Calculated properties

With DFT-PBE, we obtain for Al8PAs7 (Pm) an average distance from the Al site to its 4 nearest neighbors of 2.470 Å.

With r²SCAN+D3(BJ), we obtain for Al6Te2Se3S (Cm) an average distance from the Al site to its 4 nearest neighbors of 2.514 Å.